Calculations on AgCrMo2O8 [P-3m1, trigonal] with DFT-HSE06 yield a theoretical smallest direct gap of 4.06 eV.

With DFT-HSE06, we obtain for K3SbCl7 [Cm, monoclinic] a theoretical smallest direct gap of 0.97 eV.

Calculations on C17H14ClNO5 [P-1, triclinic] with r2SCAN+rVV10 yield a theoretical smallest direct gap of 2.36 eV.

Calculations on K2PtCl6 [I4/m, tetragonal] with DFT-HSE06 yield a theoretical smallest direct gap of 3.08 eV, a theoretical E_g (with SOC) of 2.98 eV and a theoretical direct gap E_g,dir with spin-orbit coupling included of 2.98 eV.

With DFT-HSE06, we obtain for FrNdSe2 [R-3m, rhombohedral] (remark: 4f levels left out) a theoretical smallest direct gap of 3.07 eV, a theoretical E_g (with SOC) of 2.39 eV and a theoretical direct gap E_g,dir with spin-orbit coupling included of 2.87 eV.

Calculations on K2HgZnBr6 [R3, rhombohedral] with DFT-HSE06 yield a theoretical smallest direct gap of 3.23 eV, a theoretical E_g (with SOC) of 3.10 eV and a theoretical direct gap E_g,dir with spin-orbit coupling included of 3.10 eV.

With DFT-r2SCAN, we obtain for Rb3Na2NpF9 [P-3m1] a theoretical smallest direct gap of 2.02 eV.

Calculations on SrZr(PO4)2 [P-1] with DFT-HSE06 yield a theoretical smallest direct gap of 6.16 eV and a theoretical E_g (with SOC) of 6.09 eV.

With DFT-HSE06, we obtain for VTe2 [R-3m, rhombohedral] a theoretical smallest direct gap of 0.92 eV.

With DFT-HSE06, we obtain for ZrS2I2 [P-1, triclinic] a theoretical smallest direct gap of 2.08 eV, a theoretical E_g (with SOC) of 1.99 eV and a theoretical direct gap E_g,dir with spin-orbit coupling included of 2.04 eV.

With DFT-HSE06, we obtain for AgInTeS [Cc] a theoretical smallest direct gap of 1.15 eV, a theoretical E_g (with SOC) of 1.07 eV and a theoretical direct gap E_g,dir with spin-orbit coupling included of 1.07 eV.

Calculations on Rb3Mg2CdCl9 [P-3m1, trigonal] with DFT-HSE06 yield a theoretical smallest direct gap of 4.96 eV and a theoretical E_g (with SOC) of 4.77 eV.